First-principles data

At the TASK level, near-interface Sn_In in an a-HfO2/a-In2O3 stack (0.3 Å into the amorphous In2O3 from interface 1) (remark: one site in one model; shallow levels aren't counted) shows a charge state stable throughout the band gap of amorphous In2O3 of 1 e.